Simulation summary

## B2 cobalt monosilicide, In-on-Co substitution (In_Co), on 1 of 16 sublattice sites
r2SCAN+rVV10 results
density of states within about 0.4 eV of the Fermi level: 0.507 states/eV per atom
spin polarisation near the Fermi level: -49.76 %
net spin moment of the cell: 10.95 μB
largest spin moment on one atom: 0.916 μB

## Hf₃Ge₂ (space group #127), Cd-on-Hf substitution (Cd_Hf) (4-fold site), on 1 of 18 sublattice sites
MS2 results
density of states within about 0.4 eV of the Fermi level: 0.544 states/eV per atom

## perovskite cesium calcium hydride (space group #221)
DFT-PBEsol results
bulk modulus: 25 GPa

## ordered W₀.₂Mo₀.₈S₀.₈Se₁.₂, Br-on-Se substitution (Br_Se) (site 1 of 6) in a sheet, on 1 of 12 sublattice sites
DFT-r2SCAN results
remark: doubtful
net spin moment of the cell: 1 μB
largest spin moment on one atom: 0.610 μB

## Mg2Pd5Ag4Au (space group Cm)
SevenNet-l3i5 (machine-learned potential) results
bulk modulus: 110 GPa

## Al2BPAs2 (space group P3m1), (11-20) surface, 5.6 Å film
DFT-r2SCAN results
ionization energy: 4.94 eV

## Hf₂AlGe₄ (space group #115), Mn-on-Hf substitution (Mn_Hf), on 1 of 8 sublattice sites
SevenNet-l3i5 (machine-learned potential) results
substitution energy: 2.05 eV

## PtAu (space group Cmmm), (100) surface, 6.9 Å film
DFT-PBEsol results
density of states within about 0.2 eV of the Fermi level: 0.921 states/eV per atom

## ordered Ta₇W₀.₅Mo₀.₅ (space group #123), neutral missing Ta atom (V_Ta) (site 4 of 5), 32-site supercell, all Δμ = 0 relative to the elemental phases
DFT (LDA) results
remark: doubtful: it includes the strain energy of another functional's geometry
defect formation energy: 3.90 eV

## LaCo (space group #194)
DFT-PBEsol results
density of states within about 0.4 eV of the Fermi level: 0.828 states/eV per atom
spin polarisation near the Fermi level: -4.55 %
largest spin moment on one atom: 0.704 μB

## Pd₃Ni₅Ge₄ (space group #6)
DFT-r2SCAN results
density of states within about 0.4 eV of the Fermi level: 0.480 states/eV per atom

## HoCo₂Si₂ (space group #139), (100) surface plane, t_film = 5.7 Å
DFT-PBEsol results
mean distance to the nearest neighbour: 2.355 Å
distance between the film's outermost nuclei: 3.937 Å
shortest distance between two atoms: 2.171 Å